Simulation summary

Within r²SCAN, Hf2Zr3Al (Pmc21) is found to have a plasma energy of 2.24 eV, a Fermi-surface rms average of v$_{F}$ of 2.04 ×10⁵ m/s, a ρ$_{0}$ × λ of 21.4 ×10⁻¹⁶ Ω m², a lowest Drude plasma frequency of 2.02 eV, a ħω_p (max) of 2.61 eV and a figure of merit ρλ along the optimal transport axis of 16.2 ×10⁻¹⁶ Ω m².
tetragonal NpCaNa$_{2}$F$_{8}$ (I-4m2) was studied in r2SCAN+U, where its energy above the convex hull equals 0.0 meV atom⁻¹ and its volumetric mass density equals 4.88 g/cc.
Within r²SCAN, orthorhombic CuLaAsP (Imm2) is found to have an interband part of Im ε(ω) at a photon energy of 3 eV of 16 and an interband part of Im ε(ω) at a photon energy of 5 eV of 8.0.
Within r²SCAN, tetragonal Pt$_{4}$Ba$_{2}$Ge$_{3}$As (P-4m2) is found to have a minimum Pt–As interatomic distance of 2.57 angstrom, a minimum Pt–Ge interatomic distance of 2.57 angstrom and a minimum Ba–Ge interatomic distance of 3.36 angstrom.
Ba2Sn3S8 (C2/m) was studied in r2SCAN+rVV10, where its mean Bader basin volume V$_{Bader}$ of Ba equals 28.8 Å3, its mean Bader basin volume V$_{Bader}$ of Sn equals 14.8 Å3 and its mean Bader basin volume V$_{Bader}$ of S equals 31.7 Å3.
tetragonal Pd$_{9}$V$_{2}$Hf (P4/mmm) was studied in r²SCAN, where its minimum V–Pd interatomic distance equals 2.72 angstrom, its smallest palladium–palladium separation d$_{min}$ equals 2.75 angstrom and its minimum Hf–Pd interatomic distance equals 2.77 angstrom.
Ti6NbRu5 (Immm) was studied in r²SCAN, where its Ti-3d N(E$_{F}$) per eV per Ti atom equals 0.52, its Nb-4d N(E$_{F}$) per eV per Nb atom equals 1.69 and its Ru-4d N(E$_{F}$) per eV per Ru atom equals 0.38.
Within r²SCAN, orthorhombic AlAu$_{5}$Cu$_{2}$ (Pbam) is found to have an EFG V$_{zz}$ (Cu) of -0.82 ×10²¹ V/m², a Cu quadrupolar asymmetry parameter η$_{Q}$ of 0.74, a magnitude of the Cu quadrupole coupling constant of 4.37 MHz, a highest nuclear quadrupole resonance frequency of copper of 2.37 MHz, an EFG V$_{zz}$ (Al) of 0.90 ×10²¹ V/m² and an Al quadrupolar asymmetry parameter η$_{Q}$ of 0.69.